Simulation summary

Compound & Space group & System & Method & Result \\
\hline
Na$_{2}$MgSi (sodium magnesium silicide) & F$\bar{4}$3m, no. 216 & - & r2SCAN+rVV10 & lattice thermal conductivity along a at 300 K by the Boltzmann equation in r2SCAN 1.94 W/(m K); lattice thermal conductivity along b at 300 K by the Boltzmann equation in r2SCAN 1.94 W/(m K); lattice thermal conductivity along c at 300 K by the Boltzmann equation in r2SCAN 1.94 W/(m K); free path beyond which half of the heat is carried at 300 K by the Boltzmann equation in r2SCAN 11.1 nm; mean lattice thermal conductivity with one isotope of each element at 300 K by the Boltzmann equation in r2SCAN 1.95 W/(m K); share of the heat-carrying phonons' scattering that is by four-phonon collisions at 300 K by the Boltzmann equation in r2SCAN 11.4 % \\
Ta$_{8}$MoGa$_{2}$Sn intermetallic & C2/c, no. 15 & (11$\bar{2}$) facet & r²SCAN & work function 3.89 eV \\
KFeS$_{2}$ (potassium iron sulfide) & C2/c, no. 15 & - & HSE06 & calculated least direct gap 2.24 eV \\
spinel ZnCo$_{2}$O$_{4}$ & - & temperature: 300 & r2SCAN+U+rVV10 & lattice thermal conductivity in its best direction at 300 K by the Boltzmann equation in r2SCAN+U 63.81 W/(m K); mean lattice thermal conductivity with one isotope of each element at 300 K by the Boltzmann equation in r2SCAN+U 66.41 W/(m K); share of the heat-carrying phonons' scattering that is by four-phonon collisions at 300 K by the Boltzmann equation in r2SCAN+U 4.0 %; free path beyond which half of the heat is carried at 300 K by the Boltzmann equation in r2SCAN+U 248.0 nm; lattice thermal conductivity along a at 300 K by the Boltzmann equation in r2SCAN+U 63.81 W/(m K); lattice thermal conductivity along b at 300 K by the Boltzmann equation in r2SCAN+U 63.81 W/(m K) \\
Nb9AuIn & I4mm & - & r²SCAN & volume 18.3 Å³ per atom \\
CaY3O2N2 & P3m1 & - & r²SCAN & contrast of the reflectance between polarisations at 633 nm 7 points; mean ε2 of the transitions between bands from 800 to 2500 nm 0.4; mean absorption of a small sphere in water from 700 to 1350 nm 2.7 μm² per μm³; mean absorption of a small sphere in water from 400 to 700 nm 4.3 μm² per μm³ \\
MgCdSb$_{4}$ (magnesium cadmium antimonide) & F222, no. 22 & temperature: 300 & r2SCAN+rVV10 & lattice thermal conductivity along c at 300 K by the Boltzmann equation in r2SCAN 2.90 W/(m K) \\
ZnPdIn$_{2}$Te$_{4}$ (zinc palladium indium telluride) & I$\bar{4}$2m, no. 121 & (112) facet & r²SCAN & surface energy 0.29 J/m² \\